DFT results

[HSE06 on r2SCAN geometries] amorphous In-Ga-Zn oxide (In:Ga:Zn = 3:1:1), O atom (bonded to 1 In and 3 Zn; 2.74 Å from the defect) at an O vacancy (charge 0; the missing O was bonded to 1 In and 3 Zn; nearest metals In at 1.2 Å, Zn at 2.0 Å, Zn at 2.4 Å, Zn at 2.8 Å and Zn at 3.3 Å) (remark: such values missed their lab check; a learned potential made the glass): quadrupole coupling C_Q of ¹⁷O = 1.70 MHz
[ωB97M-V//ωB97X-D3(BJ)] gas-phase dissociative ionization e⁻ + CMe4 → tBu + CH3⁺ + 2 e⁻, parent molecule: neopentane: thermochemical threshold energy at 0 K = 13.40 eV
[DD-r2SCAN] alpha-quartz SiO2 [P3_221], interstitial nitrogen (N_i), net spin 1 μB at charge 0 and 0 μB at charge -1 (remark: such values missed their lab check): emission width at 0 K (electron capture at charge 0) = 0.55 eV, emission width at 0 K (hole capture at charge -1) = 0.63 eV
[r2SCAN meta-GGA] one oxygen atom introduced into the amorphous Ta50C25N25 structure, in one cell, at the highest saddle of the easiest endless path, with nearby atoms Ta 1.92, Ta 2.01, Ta 2.09 Å away (remark: a learned potential made the glass): Bader charge of O = -1.25 e, rough partial volume of O = 7.4 Å³, largest displacement of a host atom (one of C) = 1.56 Å